- HfPt2S2Se4 in C2/m: r2SCAN+D3(BJ) lowest zone-centre optic mode frequency (negative when imaginary) -30.27 cm⁻¹
- TlTeH in P-1, +1.6% biaxial strain in the (100) plane, other dimensions held: r2SCAN+rVV10 (remark: doubtful: the result may have an error that comes from the set-up or the analysis) lowest zone-centre optic mode frequency (negative when imaginary) -103.4 cm⁻¹
- BeO2 in Pa-3: SevenNet-0 (machine-learned potential) lowest zone-centre optic mode frequency (negative when imaginary) -221.9 cm⁻¹
- Ag2Zn2AlGaS6 in P1: DFT (PBEsol) lowest zone-centre optic mode frequency (negative when imaginary) 46.04 cm⁻¹
- PtAgCu3 in R3m: MACE-MPA-0 (machine-learned potential) lowest zone-centre optic mode frequency (negative when imaginary) 46.42 cm⁻¹
- Ra2YMoO6 in Fm-3m: DFT (PBEsol) lowest zone-centre optic mode frequency (negative when imaginary) 85.19 cm⁻¹
- BeZn2STe2 in P63mc: PET-OMAD-S (machine-learned potential) lowest zone-centre optic mode frequency (negative when imaginary) 29.59 cm⁻¹
- CaMg2Ag2 in I4/mmm, +1% biaxial strain in the (100) plane: PET-OMat-S (machine-learned potential) lowest zone-centre optic mode frequency (negative when imaginary) 74.81 cm⁻¹
- InGa3AlSb5 in R3m, -1% biaxial strain in the (0001) plane: r2SCAN meta-GGA lowest zone-centre optic mode frequency (negative when imaginary) 30.50 cm⁻¹
- ScAgAu in I4mm: DFT (PBEsol) lowest zone-centre optic mode frequency (negative when imaginary) 114.8 cm⁻¹
- Li2CdSnS4 in I-42m, -3% biaxial strain in the (001) plane: r2SCAN meta-GGA lowest zone-centre optic mode frequency (negative when imaginary) 71.88 cm⁻¹, average ε∞ 4.654, zero-frequency electronic refractive index (directional average) 2.157, birefringence n∥ − n⊥ relative to the optic axis -0.065
- LuTi2InC in P4/mmm: SOGGA lowest zone-centre optic mode frequency (negative when imaginary) 103.7 cm⁻¹
- SrSiO3 in Pm-3m: HSE06 hybrid DFT lowest zone-centre optic mode frequency (negative when imaginary) 250.3 cm⁻¹
- HfTaN in Pmn21: DFT (PBEsol) lowest zone-centre optic mode frequency (negative when imaginary) 126.2 cm⁻¹, electron-phonon coupling parameter 0.193, electron MFP at 300 K 11.39 nm
- Ni7Cu in Fm-3m, on the lattice of Pd7Cu: DFT (PBEsol) lowest zone-centre optic mode frequency (negative when imaginary) 71.88 cm⁻¹
- Zr2Fe2Al in Immm, -3% uniaxial strain along [100]: HSE06 hybrid DFT lowest zone-centre optic mode frequency (negative when imaginary) 124.9 cm⁻¹